First-principles data

Crystal	Symmetry	System	Method	Remark	Result
chalcopyrite BeGeAs$_2$	-	point defect Ge$_{i}$, at the allowed chemical potentials that minimize its formation energy	r²SCAN with HSE06 band edges	-	charge-state +4 formation energy (E$_F$ at the VB maximum) 4.05 eV; charge-state +3 formation energy (E$_F$ at the VB maximum) 3.62 eV; charge-state +2 formation energy (E$_F$ at the VB maximum) 3.05 eV
intermetallic Nb$_2$CoAu	No. 123	-	r2SCAN	-	EFG tensor eigenvalue V$_{zz}$ for Au -23.0 ×10²¹ V/m²; asymmetry parameter η of the Au EFG tensor 0.00; absolute value of the nuclear quadrupole coupling constant of gold 305 MHz; highest ν$_{NQR}$(Au) 152 MHz
TmPtGe$_2$ (thulium platinum germanide)	No. 71	-	r2SCAN	-	EFG tensor eigenvalue V$_{zz}$ for Pt 5.44 ×10²¹ V/m²; asymmetry parameter η of the Pt EFG tensor 0.71
Fe–B glass (73 at.% Fe and 27 at.% B)	-	-	r2SCAN	a learned potential made the glass	Young's modulus (Y) 161.815 GPa